Tl$_2$CuAsO$_4$ (#14) by DFT-r2SCAN → ΔH$_f$ -1.08 eV atom⁻¹
Zr4Sb3 (I-43d) by DFT-r2SCAN → ΔH$_f$ -0.79 eV atom⁻¹
Pd$_8$InTe$_2$ (#12) by DFT-r2SCAN → ΔH$_f$ -0.37 eV atom⁻¹
NiRhSn (P4/nmm) by DFT-r2SCAN → ΔH$_f$ -0.20 eV atom⁻¹
CaYAuZn (#99) by DFT-r2SCAN → ΔH$_f$ -0.60 eV atom⁻¹
Rb$_3$U$_2$PuO$_9$ (#164) by DFT-r2SCAN → ΔH$_f$ -3.06 eV atom⁻¹
InGa$_2$Sn$_3$ (#224) by DFT-r2SCAN → ΔH$_f$ 0.16 eV atom⁻¹
RbLiPuCl$_5$ (#15) by r2SCAN+rVV10 → ΔH$_f$ -2.33 eV atom⁻¹
Er$_3$Ir$_4$Ge$_{13}$ (#223) by DFT-r2SCAN → ΔH$_f$ -0.50 eV atom⁻¹
La2NbRh4As3 (P-4m2) by DFT-r2SCAN → ΔH$_f$ -0.99 eV atom⁻¹
TaVRuAl (#216) by DFT-r2SCAN → ΔH$_f$ -0.56 eV atom⁻¹
Li$_4$Pa$_3$PuS$_8$ (#166) by DFT-r2SCAN → ΔH$_f$ -1.75 eV atom⁻¹
KTi2Br6 (potassium titanium bromide) (C2/m) by r2SCAN+U+rVV10 → ΔH$_f$ -1.55 eV atom⁻¹
Y$_{11}$Pd$_4$Al$_9$ (#65) by DFT-r2SCAN → ΔH$_f$ -0.65 eV atom⁻¹
Ti$_3$TaPd$_2$ (#123) by DFT-r2SCAN → ΔH$_f$ -0.37 eV atom⁻¹
MgAg$_2$Ga$_3$ (#65) by DFT-r2SCAN → ΔH$_f$ 0.02 eV atom⁻¹
C$_{11}$H$_{13}$N$_5$O$_4$ (#4) by r2SCAN+rVV10 → ΔH$_f$ -0.24 eV atom⁻¹
Rb2O2 (Cmce) by DFT-r2SCAN → ΔH$_f$ -1.12 eV atom⁻¹; vs experiment: Rb2O2 (Immm): formation enthalpy = -472 kJ/mol (298 K)
Ca$_2$Cu$_2$Zn$_3$ (#12) by DFT-r2SCAN → ΔH$_f$ -0.23 eV atom⁻¹
VNi$_2$Pt$_2$ (#15) by DFT-r2SCAN → ΔH$_f$ -0.32 eV atom⁻¹
Sr$_2$CuPdO$_5$ (#36) by r2SCAN+U → ΔH$_f$ -1.78 eV atom⁻¹
IrPtZn$_4$Si$_2$ (#187) by DFT-r2SCAN → ΔH$_f$ -0.42 eV atom⁻¹
Ca2Au3ZnGa4 (P-4m2) by DFT-r2SCAN → ΔH$_f$ -0.56 eV atom⁻¹
RhSn$_2$ (#140) by DFT-r2SCAN → ΔH$_f$ -0.36 eV atom⁻¹
thallium hexafluorogermanate (#164) by DFT-r2SCAN → ΔH$_f$ -2.46 eV atom⁻¹
SrCo$_2$Cl$_6$ (#15) by r2SCAN+U+rVV10 → ΔH$_f$ -1.57 eV atom⁻¹
KAuTe$_2$ (#127) by r2SCAN+rVV10 → ΔH$_f$ -0.58 eV atom⁻¹
CaCrO$_3$ (#2) by r2SCAN+U → ΔH$_f$ -2.63 eV atom⁻¹
bct elemental tin (#139) by DFT-r2SCAN → ΔH$_f$ 0.23 eV atom⁻¹; vs experiment: formation enthalpy = -0.5 kcal/mol (II)
Zr$_2$AlSi$_2$ (#15) by DFT-r2SCAN → ΔH$_f$ -0.77 eV atom⁻¹
Mn$_6$Ga$_{29}$ (#2) by DFT-r2SCAN → ΔH$_f$ -0.07 eV atom⁻¹
Ba4Ca5 (I4/mmm) by DFT-r2SCAN → ΔH$_f$ 0.04 eV atom⁻¹